intermetallic MgAg2Cu (space group Fm-3m) | DFT-r2SCAN | density of states within about 0.2 eV of the Fermi level 0.286 states/eV per atom | mean Fermi velocity 12.73 10⁵ m/s
ordered ScHf0.5Zr1.5Al3 (space group Imm2) | PET-OMAD-S (machine-learned potential) | volume 18.7 Å³ per atom
NiCN2 (space group Cmcm) | DFT-PBEsol | lattice constant a 3.070 Å | lattice constant b 5.263 Å | lattice constant c 9.193 Å
(010) In3GaNAs3 surface (space group Cm), 4.0 Å film | DFT-HSE06 (remark: doubtful: it includes the strain energy of another functional's geometry) | surface energy 0.33 J/m²
ordered SnPtS0.5Se3.5 (space group Cm), free-standing 2D crystal, 2 layers | DFT-HSE06 | theoretical band gap 1.64 eV
(010) intermetallic Cu4Al surface (space group P2_1/m), 8.3 Å film | DFT-HSE06 | density of states within about 0.2 eV of the Fermi level 0.270 states/eV per atom
manganese gallium germanide (MnGaGe) (space group I4/mmm), neutral Mn interstitial, 30-atom cell | r2SCAN+rVV10 | density of states within about 0.4 eV of the Fermi level 0.440 states/eV per atom | spin polarisation near the Fermi level -7.09 % | net spin moment of the cell 32.72 μB | largest spin moment on one atom 3.215 μB
intermetallic Nb6PdGa (space group Pm-3) | HSE12s | density of states within about 0.4 eV of the Fermi level 1.068 states/eV per atom
MnPt2Cu6 (space group C2/m), (100) surface, 5.3 Å film | DFT-PBEsol (remark: not the ground state) | surface energy 1.97 J/m²
SbAsO3, neutral antisite As on the Sb sublattice in a sheet, 30-atom cell | DFT-r2SCAN (remark: doubtful) | electron affinity 1.76 eV
intermetallic CaPtAl2, (11-20)-oriented film, about 9 Å thick (on the ordered crystal's own axes), with Ga for the outermost Al | DFT-PBEsol | mean distance to the nearest neighbour 2.599 Å | height between the outermost atoms 6.767 Å | distance from a replaced site to the nearest atom of the rest of the film 2.504 Å
BaNb2O6 (space group C2/m), (110) surface, 10.8 Å film | HISS (remark: doubtful: it includes the strain energy of another functional's geometry) | surface energy 0.62 J/m²
Mg3Y3IrCuZn (space group P3), neutral Y vacancy, 27-atom cell | DFT-r2SCAN | density of states within about 0.4 eV of the Fermi level 0.705 states/eV per atom
Zr3TiN4 (space group I4/mmm), neutral Zr vacancy (site 1 of 2), 32-atom cell | r2SCAN+rVV10 | density of states within about 0.4 eV of the Fermi level 0.331 states/eV per atom
tantalum niobium antimonide (TaNb14Sb) (space group P4/mmm), neutral Nb vacancy (site 1 of 5), 32-atom cell, from the pure elements | r2SCAN+SOC (remark: doubtful: it includes the strain energy of another functional's geometry) | defect formation energy 2.80 eV
ZrSe3 (space group P21/m), Ti substituting for Se (site 3 of 3), 1 in 24 | rVV10 | density of states within about 0.4 eV of the Fermi level 0.279 states/eV per atom | spin polarisation near the Fermi level 14.75 % | net spin moment of the cell 1.967 μB | largest spin moment on one atom 0.962 μB
iridium palladium silicide (IrPdSi2) (space group P2_1/m) | DFT-r2SCAN (remark: without LO-TO splitting) | top optical phonon 431 cm⁻¹
intermetallic V2Ru (space group P-3m1) | DFT-HSE06 | density of states within about 0.2 eV of the Fermi level 0.529 states/eV per atom | mean Fermi velocity 5.412 10⁵ m/s
Cr2AsPS8 (space group Cm) | r2SCAN+rVV10 | volume 20.6 Å³ per atom
intermetallic V2FePt3, (010)-oriented film, about 11 Å thick ({110} on the underlying tetragonal axes), with Pd for the outermost Pt | DFT-PBEsol (remark: doubtful) | mean distance to the nearest neighbour 2.576 Å | height between the outermost atoms 9.447 Å | distance from a replaced site to the nearest atom of the rest of the film 2.607 Å
tantalum nickel phosphide (TaNiP) (space group Pnma), neutral Ta vacancy, 24-atom cell | SOGGA | density of states within about 0.4 eV of the Fermi level 0.483 states/eV per atom
intermetallic Ti5NbAl6 (space group Immm) | DFT-r2SCAN | lattice constant a 3.968 Å | lattice constant b 8.173 Å | lattice constant c 11.94 Å
tetragonal perovskite SrHfO3, Mg-on-Sr substitution, 1 in 6 | DFT-r2SCAN (remark: doubtful: the cell's symmetry or starting geometry may have kept it from a lower structure) | substitution energy 3.03 eV
L12 Ni3Fe, Ge-on-Ni substitution, 1 in 24 | WC (remark: doubtful) | net spin moment of the cell 37.77 μB
intermetallic RuAgSn4 (space group Fmmm), As-on-Sn substitution, 1 in 16 | DFT-r2SCAN | lattice constant a 9.438 Å | lattice constant b 9.422 Å | lattice constant c 11.45 Å | mean distance from the doped site to its 13 nearest neighbours 3.168 Å | change in volume per atom -0.914 %
(100) intermetallic V4Ru4Ni5 surface (space group I4/m), 9.2 Å film | DFT-PBEsol | work function 4.34 eV
KTlCdSnTe4 (space group I222) | vdW-DF-cx | mean electron mass 0.30 electron masses
(11-20) intermetallic LaYGa2Al2 surface (space group P-3m1), 4.3 Å film | DFT-r2SCAN | work function 3.48 eV
Hf3ZrSi8 (space group Cm) | PET-OMAD-S (machine-learned potential) | bulk modulus 131 GPa
ordered In0.2Al0.2Ga0.6Sb (space group Cm) | MGGAC | hole mass (harmonic mean over directions) 0.198 m_e | median energy of the optical transitions 4.076 eV
TiPt3Si3Ge (space group Pm), neutral Si vacancy (next to 5 Pt, 2 Si and 1 Ti), 32-atom cell | DFT-PBEsol | density of states within about 0.4 eV of the Fermi level 0.477 states/eV per atom
Y2LuScO6 (space group P-6m2), N substituting for O (next to 3 Lu), 1 in 18 | r2SCAN+rVV10 (remark: doubtful: it includes the strain energy of another functional's geometry) | substitution energy 5.36 eV